Computed values

Formula, Symmetry, Functional, Result
rhombohedral Rb5AuSb2, No. 166, r²SCAN+rVV10, occupation n_4p per Rb atom 6.0; DOS-weighted average of E − E_VBM over occupied Rb 4p states -12.38 eV; occupation n_5d per Au atom 9.8; DOS-weighted average of E − E_VBM over occupied Au 5d states -3.73 eV; occupation n_5s per Sb atom 1.8; DOS-weighted average of E − E_VBM over occupied Sb 5s states -8.09 eV
Mg3Ag4Zn2, C2/m, DFT (r2SCAN), 44 component of the elastic stiffness tensor in Voigt notation 24.1 GPa; 55 component of the elastic stiffness tensor in Voigt notation 23.5 GPa; 66 component of the elastic stiffness tensor in Voigt notation 38.6 GPa; 15 component of the elastic stiffness tensor in Voigt notation -23.8 GPa; 25 component of the elastic stiffness tensor in Voigt notation 22.6 GPa; 35 component of the elastic stiffness tensor in Voigt notation 0.3 GPa
Mg2HfZr3N6, C2/m, DFT (r2SCAN), ħω_p 4.81 eV; Fermi-surface rms average of vF 6.72 ×10⁵ m/s; ρ·λ 14.8 ×10⁻¹⁶ Ω m²; plasma frequency along the direction where it is lowest 4.49 eV; maximum plasma energy ħω_p 5.01 eV; ρ × λ (best axis) 14.2 ×10⁻¹⁶ Ω m²
cubic Ce2C3, No. 220, DFT (r2SCAN), D(EF) 0.70 per eV per atom
Li4PtGeO6, C2, DFT (r2SCAN), V/N 8.8 Å^3/atom
orthorhombic Zr6CrRu5, No. 71, DFT (r2SCAN), average spin moment ms per Cr site including the moments it induces 1.93 μ_B
tetragonal W5NiIr4, No. 123, DFT (r2SCAN), incompressibility 342 GPa
monoclinic C12H14N4O4Zn, No. 15, r²SCAN+rVV10, occupation n_2p per N atom 3.4; DOS-weighted average of E − E_VBM over occupied N 2p states -4.85 eV; occupation n_1s per H atom 0.7; DOS-weighted average of E − E_VBM over occupied H 1s states -5.84 eV
orthorhombic CaAuGe2, No. 63, DFT (r2SCAN), D(EF) 0.27 per eV per atom
α-Hf(HPO4)2·H2O, -, r²SCAN+rVV10, incompressibility 24 GPa
rhombohedral LaHf4Se8, No. 166, r²SCAN+rVV10, maximum ρλ over the transport axes 155 ×10⁻¹⁶ Ω m²
monoclinic Mg4In7Bi, No. 12, DFT (r2SCAN), small-sphere absorption in water over the 400–700 nm range 5.6 μm²/μm³; small-sphere absorption in water over the 700–1350 nm range 1.6 μm²/μm³
LiGdW2O8, P2/c, r²SCAN shifted to the HSE06 gap, "direct optical absorption onset E_onset at 1 μm⁻¹ 5.26 eV; calculated absorption edge offset above Eg 0.14 eV; direct optical absorption onset E_onset at 10 μm⁻¹ 5.37 eV; linear absorption coefficient (direct transitions, 589 nm) 0.00 per μm; ideal solar cell efficiency for a 0.5 μm thick absorber with direct absorption only 0.0 %"
rhombohedral Tl2BaTe2, No. 166, r²SCAN+SOC, spin-orbit-induced spin splitting in the valence band 0.00 meV; VB spin-splitting coefficient α 0.00 eV Å; spin-orbit-induced spin splitting in the conduction band 0.00 meV; conduction-band spin-splitting constant α 0.00 eV Å
hexagonal SrPtSb, No. 194, r²SCAN+rVV10, average Bader volume of Sr 19.3 Å³; average Bader volume of Pt 30.6 Å³; average Bader volume of Sb 30.0 Å³
tetragonal SrMgAuSn2, No. 119, DFT (r2SCAN), unscreened plasma energy of the conduction electrons 4.35 eV; lowest unscreened intraband plasma energy over electric-field directions 3.98 eV; lowest plasmon energy ħω_pl 12.18 eV; fraction of incident sunlight absorbed by an opaque specimen 49 %; T_lum (film thickness 10 nm) 28 %; energy width ΔE of the hyperbolic window 0.00 eV